Computed values

With r²SCAN+rVV10, we obtain for Sr₅Te₄S (I4/mmm, tetragonal) an energy offset between the first and second valence bands of 0.00 eV.
With r²SCAN+rVV10, we obtain for YBi₃Te₆ (P2₁/m, monoclinic) an energy offset between the first and second valence bands of 0.25 eV.
Calculations on TlSr2Al2F11 (I4/mmm) with r2SCAN meta-GGA yield an energy offset between the first and second valence bands of 1.14 eV.
With r2SCAN meta-GGA, we obtain for Cs₂Rb₄Zn₂O₅ (C2/m, monoclinic) an energy offset between the first and second valence bands of 0.02 eV.
Calculations on Na₂NdSmS₄ (P2/m, monoclinic) with r2SCAN meta-GGA yield an energy offset between the first and second valence bands of 0.00 eV.
Calculations on GaC5NH5I3 (P-1) with r²SCAN+rVV10 yield an energy offset between the first and second valence bands of 0.01 eV.
With r²SCAN+rVV10, we obtain for C₄H₂Cl₂N₂S (P2₁/c, monoclinic) an energy offset between the first and second valence bands of 0.00 eV.
With r²SCAN+rVV10, we obtain for K2CaZnAs2 (Ibam) an energy offset between the first and second valence bands of 0.19 eV.
Calculations on RbBePO₄ (Pna2₁, orthorhombic) with r2SCAN meta-GGA yield an energy offset between the first and second valence bands of 0.00 eV.
Calculations on MgNbIrZn (F4̄3m, cubic) with r2SCAN meta-GGA yield an energy offset between the first and second valence bands of 0.00 eV.
Calculations on Ba₂Ca₂Bi₂S (I4/mmm, tetragonal) with r²SCAN+rVV10 yield an energy offset between the first and second valence bands of 0.00 eV.
Calculations on Hf₂CoIrSb₂ (Pm, monoclinic) with r2SCAN meta-GGA yield an energy offset between the first and second valence bands of 0.00 eV.
Calculations on RaSrPo₂ (R3̄m, rhombohedral) with r²SCAN+rVV10 yield an energy offset between the first and second valence bands of 0.00 eV.
Calculations on NOCl (P2₁/c, monoclinic) with r²SCAN+rVV10 yield an energy offset between the first and second valence bands of 0.00 eV.
With r²SCAN+rVV10, we obtain for C₁₁H₉F₃N₂O₃ (P1̄, triclinic) an energy offset between the first and second valence bands of 0.05 eV.
Calculations on SrSiTeO₆ (P3̄1c, trigonal) with r2SCAN meta-GGA yield an energy offset between the first and second valence bands of 0.00 eV.